Simulation summary

[PBEsol] ZnMg5Se2Te4 (P3m1, #156) (remark: without LO-TO splitting): top optical phonon = 315 cm⁻¹
[r²SCAN] BaCuO2 (Cmcm) (remark: without LO-TO splitting): top optical phonon = 570 cm⁻¹
[MACE-MPA-0 (machine-learned potential)] rocksalt yttrium mononitride (Fm-3m, #225), strained +2.4% in shear between [001] and [110] (remark: without LO-TO splitting): top optical phonon = 200 cm⁻¹
[HSE06] Ti4Zn (I4/mmm), -1.2% biaxial strain in the (100) plane (remark: without LO-TO splitting): top optical phonon = 283 cm⁻¹
[r²SCAN] scandium aluminate (P2_1/m, #11), (100) biaxial strain, ε = -1.5% (remark: without LO-TO splitting): top optical phonon = 823 cm⁻¹
[PBEsol] CdPbO3 (R-3), on the lattice of CdSnO3 (remark: without LO-TO splitting): top optical phonon = 592 cm⁻¹
[PBEsol] MoNb7Al4 (I4/mmm, #139) (remark: without LO-TO splitting): top optical phonon = 320 cm⁻¹
[HSE06+D3(BJ)] Ca2Ba2IBr7 (Cm, #8) (remark: without LO-TO splitting): top optical phonon = 210 cm⁻¹
[PBEsol] germanium oxide (I4_1/amd, #141) (remark: without LO-TO splitting): top optical phonon = 797 cm⁻¹ [lab value: GeO2 (rutile, P42/mnm): highest zone-centre phonon 870 cm⁻¹ (single crystal, B2g, Raman)]
[r2SCAN+D3(BJ)-ATM] GaZn2CsSe4 (I222, #23) (remark: without LO-TO splitting): top optical phonon = 341 cm⁻¹
[MACE-MPA-0 (machine-learned potential)] Cu2ZnMg2O5 (Imm2, #44) (remark: without LO-TO splitting): top optical phonon = 500 cm⁻¹
[MACE-MPA-0 (machine-learned potential)] Ag3Sb (Pmmn, #59) (remark: without LO-TO splitting): top optical phonon = 122 cm⁻¹
[MACE-MPA-0 (machine-learned potential)] Cd4MgS3Te2 (R3m, #160), in the unit cell of MgZn4S3Te2 (remark: without LO-TO splitting): top optical phonon = 346 cm⁻¹
[PBEsol] CdSnS2 (C2/m), -2.4% biaxial strain in the (001) plane (remark: without LO-TO splitting): top optical phonon = 250 cm⁻¹
[HSEsol] Ga2Rh3V (P4/mmm, #123) (remark: without LO-TO splitting): top optical phonon = 315 cm⁻¹
[HSE06] Zr4IrGa (I422) (remark: without LO-TO splitting): top optical phonon = 243 cm⁻¹
[MACE-MPA-0 (machine-learned potential)] GaTi3C (Cmcm, #63) (remark: without LO-TO splitting): top optical phonon = 481 cm⁻¹
[PBEsol] GaInZn2Sr (I4mm, #107) (remark: without LO-TO splitting): top optical phonon = 184 cm⁻¹
[HSE06] PtCaSiN (P4/nmm, #129) (remark: without LO-TO splitting): top optical phonon = 1037 cm⁻¹
[r²SCAN] Ag3Cs3Sb2 (R-3m, #166) (remark: without LO-TO splitting): top optical phonon = 194 cm⁻¹
[rVV10] Sb3AsO4F4 (P1, #1) (remark: without LO-TO splitting): top optical phonon = 678 cm⁻¹
[SevenNet-l3i5 (machine-learned potential)] Co2BaSi2 (I4/mmm, #139) (remark: without LO-TO splitting): top optical phonon = 359 cm⁻¹
[PET-OMat-S (machine-learned potential)] BaRbSb (P6_3/mmc, #194) (remark: without LO-TO splitting): top optical phonon = 127 cm⁻¹
[MACE-MPA-0 (machine-learned potential)] InSn3N (Pm-3m, #221) (remark: without LO-TO splitting): top optical phonon = 69 cm⁻¹
[PET-OMat-S (machine-learned potential)] ZnCaSSe (Pmm2, #25) (remark: without LO-TO splitting): top optical phonon = 275 cm⁻¹
[PBEsol] In3AlP4 (I-42m) (remark: without LO-TO splitting): top optical phonon = 414 cm⁻¹
[LDA] BiAl2SbTe4 (P2/m, #10), pressurized to 1 GPa (remark: without LO-TO splitting): top optical phonon = 255 cm⁻¹
[PET-OMAD-S (machine-learned potential)] Pd2LaMgLi (I-4m2, #119), +1.6% uniaxial deformation along [100], cell otherwise fixed (remark: without LO-TO splitting): top optical phonon = 383 cm⁻¹
[PET-OMAD-S (machine-learned potential)] ZnY2Sb4 (P-4m2, #115) (remark: without LO-TO splitting): top optical phonon = 190 cm⁻¹
[PBEsol] BiCoS (Pmn2_1, #31) (remark: without LO-TO splitting): top optical phonon = 345 cm⁻¹
[HSE06] Ni7Mn (Fm-3m, #225) (remark: doubtful: the cells may be in different spin or electronic states, so their differences needn't come from the stated change; without LO-TO splitting): top optical phonon = 304 cm⁻¹
[PET-OMat-S (machine-learned potential)] InZnCaBa (F-43m, #216) (remark: without LO-TO splitting): top optical phonon = 123 cm⁻¹